DFT results

GGA-PBEsol predicts that vanadium on the Cr site (site 2 of 2) in CaCr₂Se₄ (P2/m, no. 10) (1-in-8 replacement) has a net spin moment of the cell of 23 μB and a largest spin moment on one atom of 2.942 μB.

HSE gives Ca₆Pd₅Ag(010) (Cmmm, no. 65) (14.9 Å thick) a calculated band gap of 0.0 eV.

vdW-DF2 predicts that Ba₂YAg₃Bi₄ (P4̄m2, no. 115) has a density of states within about 0.4 eV of the Fermi level of 0.432 states/eV per atom.

BEEF-vdW gives LaIrO₄(001) (P2₁/c, no. 14) (7.4 Å thick) a density of states within about 0.2 eV of the Fermi level of 0.608 states/eV per atom.

r²SCAN gives AuSn₂Sb(112̄0) (R3m, no. 160) (6.2 Å thick) a mean distance to the nearest neighbour of 2.762 Å, a distance between the film's outermost nuclei of 4.735 Å and a shortest distance between two atoms of 2.676 Å.

GGA-PBEsol predicts that Mg on the P site in a sheet of AgP₂VS₆ (1-in-4 replacement) (remark: not the ground state; doubtful) has a work function of 5.7 eV.

HISS+SOC predicts that an isolated sheet of PbGeI₄ (C2/m, no. 12) (3L) has an electron affinity of 4.1 eV.

r²SCAN predicts that the (010) surface of NaLiTe (Pnma) (9.1 Å film) has a surface energy of 0.4 J/m².

HSEsol gives Co₄Pt₃Pd (P4/mmm, no. 123) (remark: doubtful: it relaxed to a cell whose proportions differ from the given one's by over 8%) a density of states within about 0.4 eV of the Fermi level of 0.325 states/eV per atom, a spin polarisation near the Fermi level of -38.62 % and a largest spin moment on one atom of 2.449 μB.

GGA-PBEsol predicts that Ge substituting for Nb (6-fold site) in Nb3B2 (P4/mbm) (1 in 18) has a density of states within about 0.4 eV of the Fermi level of 0.343 states/eV per atom.

r²SCAN gives α-dirubidium telluride(010) (8.2 Å thick) a surface energy of 0.3 J/m².

HSE12 gives NbTi₃O₈ (C2/m, no. 12) a density of states within about 0.4 eV of the Fermi level of 0.239 states/eV per atom.